Formula & System & Theory & Remark & Result \\
\hline
m-Hf₀.₅Zr₀.₅O₂ (100) slab in vacuum (P21/c, 6 cation layers) & 4 H₂O adsorbed on each side of the slab per 27 Å² cell, alternating Hf and Zr cation planes & one-shot HSE06 on r2SCAN+rVV10 orbitals and geometries & this method missed its lab check; some molecules are loosely bound and turn easily; sensitive to the arrangement of H; the k-mesh can miss a band edge & depth of the bulk valence band maximum below the higher of the two surface vacuum levels 8.50 eV; IP (bulk VBM, lower-vacuum-level side) 8.41 eV \\
slab model of the orthorhombic Pca21 HfO₂ (001) surface (free-standing, 6 cation layers) & polar axis: c, cell: 1x2 (52 Å²), adsorbates: OH⁻ (positive face) and H⁺ (negative face), pairs per cell: 2 & r2SCAN+rVV10 & the same calculation in HSE06 missed its lab check; sensitive to the arrangement of H; the k-mesh can miss a band edge & E_vac − E_VBM(bulk) at the positive polar surface 6.88 eV; ionization energy from the bulk VBM at the negative polar surface 5.80 eV \\
m-ZrO₂ (110) slab in vacuum (P21/c, 8 cation layers) & 1 O adsorbed as peroxide per 39 Å² cell on each surface & HSE06 on r2SCAN+rVV10 geometries & not checked against measurements; the k-mesh can miss a band edge & IP (average of both sides) 7.07 eV; electron affinity E_vac − EC (avg. of both sides) 2.04 eV; computed E_gap (counting any surface states) 5.03 eV \\